DFT results

According to optB88-vdW, tetragonal VTi2CN2 [I4/mmm] has a DOS within ~0.2 eV of E_F of 0.424 states/eV per atom.